r²SCAN run on Zr0.57Al0.32Nb0.11O1.895 glass (remark: a learned potential made the glass) finished: static dielectric constant = 19.6
r²SCAN run on Hf0.64Ta0.2Si0.16O2.1 glass (remark: a learned potential made the glass) finished: static dielectric constant = 15.3